{"compound": "ordered Mg0.5Zn0.5O", "space_group": "P4/mmm", "system": "-1.5% uniaxial strain parallel to [110]", "method": "PET-OMat-S (machine-learned potential)", "strain energy [meV per atom]": 1.194, "tension-positive uniaxial stress [GPa]": -2.606}
{"compound": "rutile TiO2", "system": "-2% uniaxial strain parallel to [100]", "expt.": "unstrained TiO2 (rutile, P42/mnm): static permittivity 96", "method": "DFT-PBEsol", "ε_s": 363.4}
{"compound": "Al4P3As", "space_group": "Amm2", "method": "GFN1-xTB (tight binding)", "volume [A^3/atom]": 21.4}
{"compound": "TiSSe", "system": "2D sheet, fixed ZrSSe cell", "method": "PBE+SOC", "ionization potential [eV]": 5.70}
{"compound": "AlInGa2O6", "space_group": "R3", "method": "DFT-PBEsol", "formation energy [eV/atom]": -2.11}
{"compound": "La2PbSnSe6", "space_group": "I4/m", "method": "MACE-MPA-0 (machine-learned potential)", "formation energy [eV/atom]": -0.94}
{"compound": "Ba2HfTiO6", "space_group": "Pmm2", "method": "DFT-PBEsol", "volume [A^3/atom]": 13.6}
{"compound": "Heusler YbAu2In", "system": "+1.5% (111) biaxial strain", "method": "TPSS", "N(E) within ~0.2 eV of E_F [states/eV per atom]": 0.374, "Fermi-surface average of v_F [10⁵ m/s]": 9.848}
{"compound": "Al6N5P", "space_group": "P3m1", "method": "DFT (r2SCAN)", "volume [A^3/atom]": 11.7}
{"compound": "TlNiSnO4", "space_group": "P-3m1", "method": "PBE+U", "volume [A^3/atom]": 15.4}
{"compound": "Pb4FeRuTa2O12", "space_group": "I4/mmm", "system": "-1% uniaxial strain parallel to [100]", "method": "DFT-PBEsol", "unit cell dimension c [angstrom]": 16.09, "volumetric mass density [g/cm3]": 10.07, "mean nearest-neighbour distance [angstrom]": 2.111, "min. Pb–1NN distance [angstrom]": 2.649, "first-shell Pb bond distance (max.) [angstrom]": 3.013, "⟨ε_⊥⟩ [%]": 0.350}
{"compound": "CaLaTa2O6", "space_group": "Fm-3m", "method": "DFT (r2SCAN)", "formation energy [eV/atom]": -2.98}
{"compound": "Sc5InN6", "space_group": "P2/m", "system": "-1% uniaxial strain parallel to [010]", "method": "DFT-PBE", "strain energy [meV per atom]": 1.400, "tension-positive uniaxial stress [GPa]": -3.651}
{"compound": "Ti2CuAl", "space_group": "P4/mmm", "system": "+1% biaxial strain in the (001) plane", "method": "TPSS", "N(E) within ~0.2 eV of E_F [states/eV per atom]": 1.005}
{"compound": "BiSbO4", "space_group": "P-4m2", "system": "at 5 GPa", "method": "HSEsol", "calculated energy band gap [eV]": 0.00}
{"compound": "CaMgS2", "space_group": "Fd-3m", "method": "DFT (LDA)", "effective mass of electrons [m₀]": 0.42}